{"formula": "CdTi3C2 MAX phase", "xc": "r2SCAN", "compression modulus [GPa]": 148}
{"formula": "ScRu2", "sg": "P63/mmc", "xc": "r2SCAN", "compression modulus [GPa]": 206}
{"formula": "PbCsF3", "sg": "R3c", "xc": "r²SCAN+rVV10", "compression modulus [GPa]": 37}
{"formula": "Cs2VO6As", "sg": "Pmc21", "xc": "r2SCAN", "compression modulus [GPa]": 25}
{"formula": "CrIr3", "sg": "P63/mmc", "xc": "r2SCAN", "compression modulus [GPa]": 313}
{"formula": "TlSbSe2", "sg": "P21/c", "xc": "r2SCAN", "compression modulus [GPa]": 19}
{"formula": "PdAgCsTe2", "sg": "P2/m", "xc": "r2SCAN", "compression modulus [GPa]": 24}
{"formula": "HfTaP", "sg": "Pnma", "xc": "r2SCAN", "compression modulus [GPa]": 196}
{"formula": "V2TiMgN4", "sg": "Pnnm", "xc": "r2SCAN", "compression modulus [GPa]": 287}
{"formula": "BeNbB", "sg": "P63/mmc", "xc": "r2SCAN", "compression modulus [GPa]": 235}
{"formula": "Ti2Tl2C", "sg": "P63/mmc", "xc": "r2SCAN", "compression modulus [GPa]": 104}
{"formula": "UO2F", "sg": "P21/m", "xc": "r²SCAN+rVV10", "compression modulus [GPa]": 138}
{"formula": "AlReMo2Si5", "sg": "I4mm", "xc": "r2SCAN", "compression modulus [GPa]": 221}
{"formula": "GdV2B6", "sg": "Immm", "xc": "PBE", "compression modulus [GPa]": 218}
{"formula": "MoTaBa2O6", "sg": "Fm-3m", "xc": "r2SCAN", "compression modulus [GPa]": 173}
{"formula": "Ga2NiSc", "sg": "Cmcm", "xc": "PBE", "compression modulus [GPa]": 107}